Computed values

With DFT (r2SCAN), we obtain for interstitial O near the interface of SiO2 on Si3N4 (2.9 Å into the amorphous Si3N4 from interface 1, bonded to 2 Si at charge +1, bonded to 2 Si at charge -2) (remark: one site in one model; includes a wider rearrangement of the stack; the same calculation in HSE06 missed its lab check) an ε(0/-2) − E_VBM, a-Si₃N₄ of 2.27 eV.